Computed values

The reaction N-H* + AlMe3 → N-AlMe2* + CH4 (first ligand exchange) on NH₂/H-terminated AlN(101̄0), with one NH₂ per surface Al and one H per surface N (0.93 nm² cell) was studied in r2SCAN+rVV10 (remark: other bonds change too), where its bond distance of the new Al-N bond in the product state equals 1.79 Å.